Calculated properties

Within TASK, NaTl<sub>2</sub>GaF<sub>6</sub> (space group #164) (remark: doubtful) is found to have a mean electron effective mass of 1.19 electron masses. Within r2SCAN, Cs2InBiI6 (space group R-3) is found to have a mean electron effective mass of 0.16 electron masses.